DFT results

When Rb2ZrTe3 (P21/c) is calculated with HSE06, the calculated electronic band gap is 0.77 eV.

We ran HSE06 on ScPS4 (P-1) and found that its calculated electronic band gap is 2.73 eV.